Simulation summary

| crystal | space group | method | E_f [eV per atom] |
|---|---|---|---|
| MoSb2Se | #14 | DFT (r2SCAN) | -0.3 |
| LiRh2Si2 | P4/mbm | DFT (PBEsol) | -0.8 |
| NaAl(SO4)2 | #12 | r2SCAN+rVV10 | -2.1 |
| Li3Ga7 | #166 | DFT (r2SCAN) | -0.2 |